Computed values

With ωB97M-V//ωB97X-D3(BJ), we obtain for gaseous Ru(NH2)2⁺ (doublet, cation of: diamidoruthenium) an electronic energy difference E(quartet) − E(doublet) of 0.23 eV.
With r2SCAN-D4//ωB97X-D3(BJ), we obtain for gaseous Ru(allyl)I⁺ (doublet, cation of: (allyl)iodoruthenium) (remark: a ground state's spin is unsure) an electronic energy difference E(quartet) − E(doublet) of -0.13 eV.
Calculations on gaseous Mo(CO)3(CNMe)⁺ (doublet, cation of: tricarbonyl(methyl isocyanide)molybdenum) with r2SCAN-D4//ωB97X-D3(BJ) yield an electronic energy difference E(quartet) − E(doublet) of 0.53 eV.
Calculations on gaseous Fe(CO)3(SMe2)⁺ (doublet, cation of: tricarbonyl(dimethyl sulfide)iron) with ωB97M-V//ωB97X-D3(BJ) (remark: a ground state's spin is unsure) yield an electronic energy difference E(quartet) − E(doublet) of -0.11 eV.
With B2GP-PLYP-D3(BJ)//ωB97X-D3(BJ), we obtain for gaseous Mo(CO)3(PF3)⁺ (doublet, cation of: tricarbonyl(trifluorophosphine)molybdenum) an electronic energy difference E(quartet) − E(doublet) of 0.46 eV.
With ωB97M-V//ωB97X-D3(BJ), we obtain for gaseous Ta(O)H⁻ (doublet, anion of: hydridooxotantalum) an electronic energy difference E(quartet) − E(doublet) of 0.41 eV.
Calculations on gaseous IrFCl2⁺ (doublet, cation of: dichlorofluoroiridium) with B2GP-PLYP-D3(BJ)//ωB97X-D3(BJ) (remark: a ground state's spin is unsure) yield an electronic energy difference E(quartet) − E(doublet) of 0.07 eV.
Calculations on gaseous TaCl2(OH)⁻ (doublet, anion of: dichloro(hydroxo)tantalum) with ωB97M-V//ωB97X-D3(BJ) yield an electronic energy difference E(quartet) − E(doublet) of 0.26 eV.
With PBE0-D3(BJ)//ωB97X-D3(BJ), we obtain for gaseous Mo(NH2)4⁻ (doublet, anion of: tetraamidomolybdenum) (remark: a ground state's spin is unsure) an electronic energy difference E(quartet) − E(doublet) of 0.01 eV.
Calculations on gaseous Co(MeCp)2 (name: bis(methylcyclopentadienyl)cobalt) with B2GP-PLYP-D3(BJ)//ωB97X-D3(BJ) yield an electronic energy difference E(quartet) − E(doublet) of 0.69 eV.
Calculations on gaseous Ru(CO)2⁺ (doublet, cation of: dicarbonylruthenium) with B2GP-PLYP-D3(BJ)//ωB97X-D3(BJ) yield an electronic energy difference E(quartet) − E(doublet) of 0.33 eV.
With r2SCAN-D4//ωB97X-D3(BJ), we obtain for gaseous FeF2(CO)3⁻ (doublet, anion of: tricarbonyldifluoroiron) (remark: the quartet is spin-contaminated, so the true gap may differ much; a ground state's spin is unsure) an electronic energy difference E(quartet) − E(doublet) of 0.94 eV.